Calculated properties

DFT-r2SCAN predicts that YBiO4 in I41/amd (-2.4% biaxial strain in the (001) plane) has a me* of 0.30 m0.

r²SCAN+D3(BJ) gives trigonal TaZrS2Te2 in P3m1, trigonal (-3.6% uniaxial strain along [1-100]) an electronic density of states near the Fermi level (within about 0.2 eV) of 0.533 states/eV per atom, a total energy per atom referenced to zero strain of 8.798 meV per atom and an axial stress under uniaxial loading (tensile positive) of -3.415 GPa.

vdW-DF2 predicts that orthorhombic CdH2F4 in Fddd, orthorhombic has a Voigt–Reuss–Hill shear modulus of 17.56 GPa, a Young's modulus E in the Hill approximation of 48.32 GPa, a Poisson's ratio νH in the Hill approximation of 0.376, a polycrystalline longitudinal sound velocity of 4.680 km s⁻¹ and a S-wave velocity of the polycrystalline material of 2.088 km s⁻¹.

DFT-r2SCAN gives cubic PtNiHf6 in Pm-3, cubic a ρ of 14.36 g cm⁻³, a mean distance to the closest neighbouring atom of 2.743 Å, a lattice parameter a of 5.350 Å and an average distance from the Hf site to its 14 nearest neighbors of 3.109 Å.

DFT (LDA) predicts that L10 VIr in P4/mmm has an elastic stiffness coefficient c13 of 245.8 GPa, an elastic stiffness coefficient c33 of 460.7 GPa, an elastic stiffness coefficient c44 of 173.4 GPa, a Poisson's ratio νH in the Hill approximation of 0.305, a polycrystalline longitudinal sound velocity of 5.739 km s⁻¹ and a S-wave velocity of the polycrystalline material of 3.041 km s⁻¹.

DFT-r2SCAN gives corundum-type V2O3 in R-3c (at 6 GPa) an electronic density of states near the Fermi level (within about 0.2 eV) of 0.534 states/eV per atom, a spin polarisation near the Fermi level of 100 % and a max. atomic spin moment ms of 1.899 μ_B. As measured, V2O3 (R-3c) at ambient pressure has an ordered moment of 1.2 μB (for V).

DFT-PBEsol predicts that orthorhombic InAu4 in Imma, orthorhombic has a cell volume per atom of 18.0 A^3/atom.

WC gives monoclinic Bi2AuF8 in C2/m, monoclinic an electronic density of states near the Fermi level (within about 0.4 eV) of 0.140 states/eV per atom.

DFT-PBEsol predicts that orthorhombic Pd2Fe in Pnma, orthorhombic has a cell volume per atom of 13.8 A^3/atom.

r²SCAN+D3(BJ) predicts that monoclinic Nb2V2S5Se3 in Pm, monoclinic (no spin) has an electronic density of states near the Fermi level (within about 0.4 eV) of 0.600 states/eV per atom.

MS-B86bl gives trigonal Al3In3P5Sb in P3m1, trigonal a reflectivity R(λ = 589 nm) of 31.26 %, a real part of the complex refractive index at 589 nm of 3.511, a k at 589 nm of 0.286, a real part of the complex refractive index at 193 nm of 1.245 and a k at 193 nm of 2.577.

DFT-PBEsol predicts that Ag2CuF4 in Cmce (+1% biaxial strain in the (001) plane, other dimensions held) has a magnetic moment per atom of 0.14 μ_B/atom.

DFT-PBEsol predicts that Co2Pd6Ni in Fmmm (-0.75% biaxial strain in the (001) plane) has a magnetic moment per atom of 0.75 μ_B/atom.

SevenNet-l3i5 (machine-learned potential) predicts that Hf2MnSe4 in C2/m has a softest optical mode frequency at q = 0 (negative if unstable) of 54.53 1/cm.

DFT-HSE06 predicts that cubic GaTi7N2 in Fm-3m, cubic (remark: without LO-TO splitting) has an ω_max(Γ) of 650 1/cm.

DFT-r2SCAN predicts that Eu2PBr in R-3m (+1% uniaxial strain along [11-20]) has a computed electronic band gap of 0.00 eV.